| Compound | Space group | System | Functional | Computed width of the largest electronic gap close to E<sub>F</sub> [eV] | Computed energy gap between occupied and unoccupied states [eV] |
|---|---|---|---|---|---|
| Al<sub>2</sub>Ga<sub>3</sub>N<sub>4</sub>P | #8 | - | HSEsol | 1.206 | 1.206 |
| RbScTe2 | R-3m | - | HSE06 | 1.638 | 1.638 |
| Cu2ZnSiO4 | C2/m | F substituting for O (4-fold site), 1 in 16 | r2SCAN+rVV10 | 0.925 | 0.000 |
| MgMnCr4Se8 | I-4m2 | Co substituting for Cr, 1 in 8 | r2SCAN | 0.475 | 0.475 |